## V$_{3}$NbC$_{2}$N$_{2}$ in Pmm2
DFT (LDA) results
electronic density of states near the Fermi level (within about 0.2 eV): 0.706 states/eV per atom
largest on-site spin moment: 0.001 μB

## TiRu$_{2}$RhAl$_{2}$ in Cmmm, +2.4% uniaxial strain along [010]
hybrid DFT (HSE06) results
electronic density of states near the Fermi level (within about 0.2 eV): 0.240 states/eV per atom
energy relative to the unstrained structure: 7.241 meV/atom
stress along the uniaxial loading direction (positive for tension): 7.208 GPa

## Sr2RhGa in R3m
hybrid DFT (HSE06) results
electronic density of states near the Fermi level (within about 0.2 eV): 0.549 states/eV per atom

## MgCd$_{2}$Bi$_{2}$ in P$\bar{3}$m1
hybrid DFT (HSE06) results
electronic density of states near the Fermi level (within about 0.2 eV): 0.189 states/eV per atom

## LaAgAl$_{6}$ in P4/mmm, on the lattice of SrAgAl6
r2SCAN+SOC results
electronic density of states near the Fermi level (within about 0.2 eV): 0.284 states/eV per atom

## CoPt2Pd2 in I4mm
hybrid DFT (HSE06) results
electronic density of states near the Fermi level (within about 0.2 eV): 0.562 states/eV per atom
spin polarization P close to the Fermi level: -45.48 %
largest on-site spin moment: 2.459 μB

## Mo3P in Pm-3n
optB88-vdW results
remark: doubtful
electronic density of states near the Fermi level (within about 0.2 eV): 0.558 states/eV per atom

## V$_{4}$WRu in Cmmm, -2% biaxial strain in the (001) plane
r2SCAN+D3(BJ) results
electronic density of states near the Fermi level (within about 0.2 eV): 0.464 states/eV per atom
energy relative to the unstrained structure: 14.76 meV/atom
mean in-plane stress (negative in compression): -9.149 GPa